{"formula": "WMoP2Cl2", "sg": "P3m1, trigonal", "case": "V(P)[0] (next to 3 W), 24-atom cell, from the pure elements", "xc": "PET-OMat-S (machine-learned potential)", "remark": "doubtful: it includes the strain energy of another functional's geometry", "formation energy E_f [eV]": 1.80}
{"formula": "L12 FeNi3", "sg": "Pm-3m, cubic", "xc": "PBEsol", "density of electronic states g(E) within roughly 0.4 eV on either side of the Fermi level [states/eV per atom]": 0.848, "electron spin polarization in an energy window around EF [%]": -57.78, "isotropic shear modulus μ (Hill approximation) [GPa]": 113.2, "Young's modulus (Voigt–Reuss–Hill average) [GPa]": 291.4, "elastic tensor component C11 [GPa]": 323.2, "elastic tensor component C12 [GPa]": 180.6, "lab value": "C11 246 GPa (298 K), C12 148 GPa (298 K)"}
{"formula": "Cs2Pb2I3ClBr2", "sg": "Fmmm, orthorhombic", "xc": "HSE06@PBE", "computed band gap Eg [eV]": 1.76}
{"formula": "CoAgCu2", "sg": "Pmm2, orthorhombic", "case": "C(i)[0], 32-atom cell, from the pure elements", "xc": "PBEsol", "formation energy E_f [eV]": 0.89}